Simulation summary

amorphous Sc2O3, one triplet O2 molecule / rev-vdW-DF2 on r2SCAN+rVV10 geometries (remark: not checked against measurements; a learned potential made the glass; the search can miss sites where the gas takes an electron or reacts; in some cells the gas is partly an ion, which semilocal DFT favours, or some of the gas's spin passes to the glass) / solution energy E_sol at the lowest-energy site (gas-phase reference, negative = bound, median over 5 simulation cells) 1.33 eV
amorphous SiO_x network with stoichiometry x = 1.5 (represented by Si44O66), one HF molecule / r2SCAN on r2SCAN+rVV10 geometries (remark: not checked against measurements; the glass is a bond-switching model) / solution energy E_sol at the lowest-energy site (gas-phase reference, negative = bound, median over 5 simulation cells) -0.45 eV
amorphous GeS2, one triplet O2 molecule / r2SCAN+rVV10 (remark: not checked against measurements; a learned potential made the glass; the search can miss sites where the gas takes an electron or reacts) / solution energy E_sol at the lowest-energy site (gas-phase reference, negative = bound, median over 5 simulation cells) -0.26 eV / median solution energy over 5 cells with zero-point correction (most favourable site in each, relative to the free gas, negative if bound) -0.24 eV
bond-switch-generated a-SiO2 of normal density, one HCl molecule / PBE0-D3(BJ) on r2SCAN+rVV10 geometries (remark: not checked against measurements; the glass is a bond-switching model) / solution energy E_sol at the lowest-energy site (gas-phase reference, negative = bound, median over 5 simulation cells) -0.43 eV
amorphous phase of As2Se3, one N2 molecule / PBE0-D3(BJ) on r2SCAN+rVV10 geometries (remark: not checked against measurements; a learned potential made the glass) / solution energy E_sol at the lowest-energy site (gas-phase reference, negative = bound, median over 5 simulation cells) -0.19 eV
amorphous In2O3, one He atom / PBE0-D3(BJ) on r2SCAN+rVV10 geometries (remark: not checked against measurements; a learned potential made the glass) / solution energy E_sol at the lowest-energy site (gas-phase reference, negative = bound, median over 5 simulation cells) 0.44 eV
amorphous La2Si2O7, one H2 molecule / rev-vdW-DF2 on r2SCAN+rVV10 geometries (remark: not checked against measurements; a learned potential made the glass) / solution energy E_sol at the lowest-energy site (gas-phase reference, negative = bound, median over 5 simulation cells) -0.03 eV